{"formula": "molybdenum", "sg": "No. 229", "case": "randomly distributed substitutional Cu on Mo sites, 12.0 defects per 100 lattice sites", "xc": "DFT (PBEsol)", "crystallographic density Dx [g/cm3]": 10.3, "volume change relative to the perfect crystal with the same number of lattice sites (uncertainty at least 0.5 percentage points) [%]": -2.4}
{"formula": "amorphous Ga-Zn mixed oxide with a molar Ga-to-Zn ratio of 1:5", "case": "O atom (bonded to 4 Zn; 3.28 Å from the defect) at interstitial H (charge -1; as H on metal; nearest metals Zn at 1.7 Å, Ga at 1.8 Å, Zn at 2.2 Å, Zn at 3.0 Å and Zn at 3.1 Å)", "xc": "r2SCAN meta-GGA", "remark": "such values missed their lab check; a learned potential made the glass; usually not the lowest form at this charge; the sign means little, as η is near 1", "¹⁷O quadrupolar coupling constant C_Q [MHz]": -2.09, "quadrupolar asymmetry parameter ηQ": 0.95}
{"formula": "wurtzite aluminum nitride", "case": "pair made of a Hf-for-Al substitution and an Y-for-Al substitution, lowest-energy structure taken separately for each charge", "xc": "DD-r²SCAN", "remark": "not checked against measurements", "relaxation volume ΔV_rel of the +1 charge state, Fermi energy at the valence band edge [Å3]": 20.3, "defect relaxation volume in charge state +1 at EF = E_CBM [Å3]": 27.3, "sensitivity of the defect formation energy to biaxial tensile strain in the (001) plane, charge state +1, electron chemical potential at the VBM [meV/%]": -435, "rate of change of the formation energy with uniaxial-stress tensile strain along [100], q = +1, Fermi energy at the valence band edge, lowest value over orientations [meV/%]": -157, "maximum strain derivative of the defect formation energy over orientations, uniaxial tension along [100], charge state +1, Fermi level at the VBM [meV/%]": -154}
{"formula": "shorted metal-ferroelectric-metal structure of Pca2_1 ZrO₂(001) with Ti-terminated TiN(111) as top and bottom electrodes", "case": "8 cation planes thick, rock-salt TiN strained to fit the film, abrupt single-domain model, polarization counted from cubic fluorite, with 1/2 H added for each outermost cation at its top interface", "xc": "spin-polarized r²SCAN+rVV10 on geometries relaxed without spin", "remark": "not checked against measurements", "energy difference between polarization states (up minus down) [J/m²]": -0.16}